Calculated properties

PBEsol (partly with r²SCAN force constants) + T-matrix and Boltzmann transport predicts that a Ru dopant on a C site in 4H-SiC (4H polytype, quasi-cubic (k) C site, neutral, 1e20 defects/cm³) (remark: the same calculation in r2SCAN missed its lab check; from a small supercell, whose images affect the defect strongly) has a mean phonon-defect scattering rate τ⁻¹ at 2 THz from the mass perturbation V_M alone of 1.1 ns⁻¹, a mean phonon-defect scattering rate τ⁻¹ at 3 THz from the mass perturbation V_M alone of 8.1 ns⁻¹, a mean phonon-defect scattering rate τ⁻¹ at 4 THz from the mass perturbation V_M alone of 55 ns⁻¹, a mean phonon-defect scattering rate τ⁻¹ at 6 THz from the mass perturbation V_M alone of 290 ns⁻¹, a mean phonon-defect scattering rate τ⁻¹ at 8 THz from the mass perturbation V_M alone of 74 ns⁻¹ and a mean phonon-defect scattering rate τ⁻¹ at 12 THz from the mass perturbation V_M alone of 75 ns⁻¹.
HSE06 (partly with r²SCAN force constants) + T-matrix and Boltzmann transport gives a Ga dopant on a Zr site in baddeleyite (ZrO2) (charge -1, no free-carrier scattering, 1e20 defects/cm³) (remark: the same calculation in r2SCAN missed its lab check on dopants that give free carriers; the host's anharmonic force constants fit less well than usual) a mean phonon-defect scattering rate τ⁻¹ at 1.5 THz from the mass perturbation V_M alone of 0.027 ns⁻¹, a mean phonon-defect scattering rate τ⁻¹ at 2 THz from the mass perturbation V_M alone of 0.087 ns⁻¹, a mean phonon-defect scattering rate τ⁻¹ at 3 THz from the mass perturbation V_M alone of 0.60 ns⁻¹, a mean phonon-defect scattering rate τ⁻¹ at 4 THz from the mass perturbation V_M alone of 2.3 ns⁻¹, a mean phonon-defect scattering rate τ⁻¹ at 6 THz from the mass perturbation V_M alone of 8.0 ns⁻¹ and a mean phonon-defect scattering rate τ⁻¹ at 8 THz from the mass perturbation V_M alone of 7.9 ns⁻¹.